orthorhombic La2RuPd (Amm2) / r2SCAN meta-GGA / theoretical band gap: 0.0 eV
trigonal Sr2MnFeO6 (P3m1) / r2SCAN+U / largest atomic moment: 3.64 μB / magnetisation: 0.39 T / lead of parallel spins over the best other order: -40 meV per magnetic atom
ErP (Fm-3m) / r2SCAN meta-GGA (remark: 4f levels left out) / theoretical band gap: 0.0 eV
NV⁻ center in diamond under (+1, +0.5, 0)% strain / VASP (PBE) / zero-field splitting D: 2848 MHz / dipolar coupling b of ¹³C at C1: 26.5 MHz
monoclinic HgU2O7 (C2/m), gap: HSE06, wavelength: 589, thickness: 500 / PBE with spin-orbit coupling, by independent particles and with the shift to HSE06's gap / electronic permittivity by independent particles with spin-orbit coupling: 7.13
monoclinic OsPS (P2_1/c) / r2SCAN meta-GGA / shear modulus: 146 GPa / Young's modulus: 353 GPa
MoS2–WS2 alloy (10% WS2) doped with Ta to 10^20.7 cm⁻³, grown at 1100 °C, anion share 1 and a hydrogen partial pressure of 10^−2 bar, with a post-growth anneal at 500 °C / VASP (PBEsol) (remark: hydrogen from H2 or its compound with the anion, whichever gives it the lower chemical potential) / log10 of the holes per cm³: 20.70 / acceptor level: 0.0992 eV / log10 of the solubility per cm³: 20.72 / supersaturation: -0.0115 eV
trigonal Ag2Hg2Cd (P-3m1) / r2SCAN+rVV10 / formation energy: 0.0 eV/atom
hexagonal NaBaSb (P6_3/mmc) / r2SCAN+rVV10 / net magnetic moment: 0.0 μB/atom
1:1:1 Br/CH3/H-terminated Si(111) surface (ε = +3%) / HSE06 hybrid DFT / ionisation potential: 5.10 eV / electron affinity: 4.17 eV
KPtBr3 (P21/c) / HSE06 hybrid DFT / theoretical band gap: 2.8 eV
orthorhombic TbMgNi (010) surface (Cmcm) / learned potential, on a structure that it relaxed and DFT didn't / adsorption energy of H by a learned potential, on a structure that it relaxed and DFT didn't: -0.76 eV / adsorption energy of CH3 by a learned potential, on a structure that it relaxed and DFT didn't: 0.27 eV / adsorption energy of H less that of CH3 by a learned potential, on a structure that it relaxed and DFT didn't: -1.04 eV
tetragonal TmAl3S6 (I422) / r2SCAN meta-GGA / volume: 22 Å³/atom
hexagonal W12HgC11 (0001) surface (P-6m2) / r2SCAN meta-GGA / surface energy: 1.4 J/m2
cubic Laves phase GdPt2 / DFT (PBEsol) / energy to lift an f electron into the empty bands, in the Hubbard-I limit: 7.9 eV
monoclinic BaIn2GeTe6 (C2/m) / r2SCAN+rVV10 / formation energy: -0.6 eV/atom
tetragonal ZnGaAlSe4 (100) surface (I-4) / band alignment in G0W0 (on r2SCAN's bands) / barrier for holes from rutile TiO2 by G0W0: -0.28 eV / limiting barrier from rutile TiO2 by G0W0: -0.28 eV
triclinic CsCuHfBr6 (P1), element: Cu, temperature: 600, vacancies: 0 / PET-MAD corrected by r2SCAN+rVV10, by classical dynamics (remark: an upper limit) / log tracer diffusion coefficient of Cu (or its upper limit) at 600 K in the perfect crystal: -5.69 log₁₀ of cm²/s / log10 of Cu's ionic conductivity (or its upper limit) at 600 K in the perfect crystal, in dynamics under a potential corrected by DFT: -1.53 S/cm
tetragonal Th2Ru2Pb (P4/mbm) / r2SCAN meta-GGA / net magnetic moment: 0.0 μB/atom
trigonal BaTi3S6 (0001) surface (P-31m) / DFT (PBE) / surface energy: 0.6 J/m2
orthorhombic NbO2F (Amm2) / r2SCAN+rVV10 / density: 3.89 g/cm³ / cohesive energy: 6.31 eV/atom; vs experiment: NbO2F (cubic, Pm-3m): density 4 g/cm³ (298 K)
Mn3GaAl5Ge (Cmcm) / r2SCAN meta-GGA / formation energy: -0.2 eV/atom
tetragonal Pr2Co2B2Br (I4/mmm) / r2SCAN meta-GGA / formation energy: -0.7 eV/atom
monoclinic BaCa(CO3)2 (P2_1/m) / r2SCAN meta-GGA / electronic permittivity by r2SCAN: 2.73
tetragonal CaTiO3 (I4/mcm) / HSE06 hybrid DFT / theoretical band gap: 3.9 eV; vs experiment: CaTiO3 (Pnma): band gap 3.49 eV
trigonal LaBiNiO6 (P312) / r2SCAN+U / net magnetic moment: 0.0 μB/atom
trigonal Cu2Al3 (P-3m1) / r2SCAN meta-GGA / volume: 15 Å³/atom
rhombohedral Ta2In2C (0001) surface (R-3m) / r2SCAN meta-GGA / work function: 4.1 eV
TaV2 Laves phase (110) surface (Fd-3m) / r2SCAN meta-GGA / surface energy: 2.9 J/m2
cubic NiPtGa2 (Fm-3m) / r2SCAN meta-GGA / volume: 14 Å³/atom
tetragonal Sr2NiO4 (I4/mmm) / r2SCAN+U / volume: 13 Å³/atom
ZnTe with 10% CdTe, doped with 10^17.9 cm⁻³ Sb, grown at 700 °C with anion share 0.1 / VASP (PBEsol with hybrid band edges) / supersaturation: -0.0971 eV